Calculated properties

Sc3Al2N5 (space group R-3m) by DFT (PBEsol) => ρ$_{calc}$ 4.279 g/cc, avg. NN distance r$_{NN}$ 2.138 Å, a-axis length 3.060 Å, lattice parameter c 37.15 Å, average distance from the Al site to its 6 nearest neighbors 2.096 Å